According to r2SCAN, AuBSe2 (I-42d, tetragonal) (remark: doubtful) has a mean electronic dielectric constant ε∞ of 11.20 and a directionally averaged long-wavelength refractive index of 3.346.
At the PBEsol level, NaBiF4 (sodium bismuth fluoride) (P4/mmm, tetragonal) shows a mean electronic dielectric constant ε∞ of 2.825, a directionally averaged long-wavelength refractive index of 1.681 and an extraordinary minus ordinary refractive index of -0.178.
According to r2SCAN, CaZrGe2O7 (C2, monoclinic) has a mean electronic dielectric constant ε∞ of 3.417 and a directionally averaged long-wavelength refractive index of 1.849.
According to PBEsol, BaZrO3 (barium zirconate) (R-3, rhombohedral) has a mean electronic dielectric constant ε∞ of 4.284, a directionally averaged long-wavelength refractive index of 2.070 and an extraordinary minus ordinary refractive index of -0.081. When BaZrO3 (Pm-3m) is measured, the electronic permittivity is 4.
At the N12 level, Sr2ScNbO6 (R-3) (on the lattice of Sr2ScBiO6) shows a mean electronic dielectric constant ε∞ of 4.869, a directionally averaged long-wavelength refractive index of 2.207 and an extraordinary minus ordinary refractive index of -0.018.
At the r2SCAN level, K2Li4LaAcAs4 (C2/m) shows a mean electronic dielectric constant ε∞ of 7.719 and a directionally averaged long-wavelength refractive index of 2.778.
At the r2SCAN+D3(BJ)-ATM level, Sc2ZnGeN4 (I-4, tetragonal) ((110) in-plane biaxial strain of +2.4%, no out-of-plane cell relaxation) shows a mean electronic dielectric constant ε∞ of 6.135 and a directionally averaged long-wavelength refractive index of 2.477.
According to PBEsol, Zn4As2IBr (I-4, tetragonal) ((100) in-plane biaxial strain of +1.6%) (remark: doubtful) has a mean electronic dielectric constant ε∞ of 7.891 and a directionally averaged long-wavelength refractive index of 2.809.
According to r2SCAN+D3(BJ)-ATM, Zr3TiN4O2 (Amm2) has a mean electronic dielectric constant ε∞ of 5.821 and a directionally averaged long-wavelength refractive index of 2.413.
At the LDA level, Pb2SrS3 (P-3m1) (remark: doubtful) shows a mean electronic dielectric constant ε∞ of 9.746 and a directionally averaged long-wavelength refractive index of 3.122.
At the r2SCAN+D3(BJ)-ATM level, BeHgS2 (beryllium mercury sulfide) (Cm, monoclinic) ((001) in-plane biaxial strain of +1.5%) shows a mean electronic dielectric constant ε∞ of 6.676 and a directionally averaged long-wavelength refractive index of 2.584.
At the AK13 level, NaGaO2 (sodium gallate) (I-42d, tetragonal) shows a mean electronic dielectric constant ε∞ of 2.626, a directionally averaged long-wavelength refractive index of 1.620 and an extraordinary minus ordinary refractive index of 0.005.